At the r2SCAN level, GaSnO$_3$ (space group P$\bar{3}$1m) shows a tensile strain at the peak stress of 16 % and an ideal tensile strength along c of 10.49 GPa.
According to r2SCAN, holmium monoarsenide (HoAs) (space group Fm$\bar{3}$m) has a tensile strain at the peak stress of 20 % and an ideal tensile strength along a cube axis of 12.4 GPa.
At the r2SCAN level, K2TaCl6 (space group I4/mmm) shows a tensile strain at the peak stress of 28 % and an ideal tensile strength along a cube axis of 1.58 GPa.
According to r2SCAN, Fe$_2$Ga$_3$ (space group P$\bar{3}$m1) has a tensile strain at the peak stress of 16 % and an ideal tensile strength along c of 19.3 GPa.